{"formula": "Ta_4 on clean Ti-terminated TiN(111)", "case": "most stable flat-lying geometry", "xc": "PBEsol", "remark": "includes a change of the slab's own moment; the slab's magnetism may be an artefact", "shortest Ta-Ta internuclear distance in the cluster [Å]": 2.56, "d_min to surface Ti [Å]": 2.63, "net Bader charge of the cluster [e]": -1.88, "Hirshfeld-partitioned net spin moment on the supported cluster [μ_B]": 0.0, "E_adh (vs. isolated cluster at its as-adsorbed geometry, positive if bound) [eV]": 14.67}